formula  space group  method  remark  energy relative to the composition-weighted average of IrAsTe and IrAsSe in their P213 forms [meV/atom]
rhombohedral Ir4As4TeSe3  R3  HSE06  doubtful: it includes the strain energy of another functional's geometry  22.40